First-principles data

We ran r2SCAN+rVV10 on Na2SnF6 (P4_2/mnm) and found that its static dielectric constant κ is 4.4.
When NaLiCdSe2 (P3m1) is calculated with r²SCAN, the static dielectric constant κ is 10.5.
When Ca2SbI (R-3m) is calculated with r2SCAN+rVV10, the static dielectric constant κ is 12.3.
When beta-K2CO3 is calculated with HSE06, the static dielectric constant κ is 7.7. When K2CO3 (P21/c) is measured, the static permittivity is 5.6 (289 K).
We ran r2SCAN+rVV10 on trirutile Li2TiF6 and found that its static dielectric constant κ is 8.1.
We ran r2SCAN+rVV10 on KAgTe (P6_3/mmc) and found that its static dielectric constant κ is 9.5.
When trirutile-type Li2GeF6 is calculated with r2SCAN+rVV10, the static dielectric constant κ is 5.8.
We ran r²SCAN on MgZrF6 (Fm-3m) and found that its static dielectric constant κ is 5.4.
We ran r²SCAN on YCuZnP2 (P3m1) and found that its static dielectric constant κ is 25.0.
When K2TiF6 (P-3m1) is calculated with r2SCAN+rVV10, the static dielectric constant κ is 7.1.
When Zn3BeTe4 (P-43m) is calculated with r2SCAN+rVV10, the static dielectric constant κ is 9.9.
We ran r²SCAN on NaAgCdS2 (P3m1) and found that its static dielectric constant κ is 13.8.